Within PBEsol, MoRu2Cu (I4/mmm) is found to have a softest optical mode frequency at q = 0 (negative if unstable) of 136.7 cm⁻¹, a phonon-limited basal-plane resistivity at room temperature of 25.13 μΩ cm, a c-axis ρe-ph at room temperature of 23.38 μΩ cm, an electron-phonon coupling parameter of 0.765 and an electron MFP at room temperature of 2.950 nm.

Within r2SCAN+rVV10, TaPd2P2 (P-3m1) is found to have a heat of formation of -0.50 eV/atom.

Within optB86b-vdW, hexagonal ZnMg₂BN₃ (P6₃/mmc) is found to have a mean atomic volume of 12.2 A^3/atom.

Within HSE06, cubic lithium yttrium nickel silicide (LiYNiSi) (F4̄3m) is found to have a calculated band-gap energy of 0.85 eV.

normal spinel Al₂MgO₄ (-1.2% uniaxial strain parallel to [111]) was studied in RS-DDH, where its calculated band-gap energy equals 8.80 eV.

hexagonal cesium copper telluride (CsCuTe) (P6₃/mmc) was studied in BEEF-vdW, where its mean atomic volume equals 35.8 A^3/atom.

Within vdW-DF3-opt1, orthorhombic Zn₂SeTe (Pmmn) is found to have a calculated band-gap energy of 0.00 eV. As measured, ZnSe0.5Te0.5 (alloy, F-43m) has a band gap of 2.3 eV.

rhombohedral LiSr₂O₂Br (R3̄m) was studied in SG4, where its electron effective mass m* equals 0.43 mₑ.